Computed values

formula, case, method, result
adsorbed CCHCHCHC(C)CHC on Ru(0001) with preadsorbed CN at 2.0 per nm², simulation cell of 1.02 nm² in the surface plane, rev-vdW-DF2, q_Bader(ads) -1.38 e; change in surface work function after adsorption -0.67 eV; highest harmonic wavenumber of the adsorbate 3065 cm^-1
Al(N(CH3)2) adsorbed on Mo(110), -, rev-vdW-DF2, q_Bader(ads) 0.11 e; Δφ on adsorption at 1.12 nm² per adsorbate -0.70 eV; highest harmonic wavenumber of the adsorbate 2973 cm^-1